Calculated properties

- tetragonal HfPdIn2 [P4/mmm, #123]: DFT-PBEsol intrinsic resistivity at 300 K 14 μΩ-cm
- tetragonal Nb2Mo3 [I4/mmm, #139]: DFT-r2SCAN intrinsic resistivity at 300 K 5 μΩ-cm